Computed values

(110) Sr3In2Ge3O12 garnet surface | r²SCAN+rVV10 | surface energy: 1.53 J/m2
millerite (nickel monosulfide) (R3m), (12-32)-oriented surface | r2SCAN | surface energy: 0.65 J/m2
Lu3Al5O12 (lutetium aluminum garnet) (Ia-3d), (100)-oriented surface | r2SCAN | surface energy: 2.00 J/m2
(11-1) TlZnB5O10 surface (P21/c) | r2SCAN | surface energy: 0.66 J/m2
neodymium copper oxide NdCuO3 (Pnma), (120)-oriented surface | r²SCAN+U | surface energy: 1.25 J/m2
nickel palladium silicide Ni3PdSi4 (P21/m), (001)-oriented surface, spin-restricted | r2SCAN | surface energy: 1.68 J/m2
PdInSn intermetallic (F-43m), (111)-oriented surface | r2SCAN | surface energy: 0.75 J/m2
barium zinc aluminum silicide BaZnAl4Si2 (P4/mmm), (001)-oriented surface | r2SCAN | surface energy: 0.54 J/m2
potassium silver mercury antimonide K3AgHgSb2 (Pc), (100)-oriented surface | r2SCAN | surface energy: 0.20 J/m2
Co2WAl intermetallic (Fm-3m), (211)-oriented surface | r2SCAN | surface energy: 2.90 J/m2
dysprosium rhodium boride DyRh2B2 (I4/mmm), (001)-oriented surface, same orientation, cut at a different position | r2SCAN | surface energy: 1.84 J/m2
hafnium tungsten carbide Hf3WC4 (P63/mmc), (10-12)-oriented surface | r2SCAN (remark: perhaps lowered by a distortion) | surface energy: 2.91 J/m2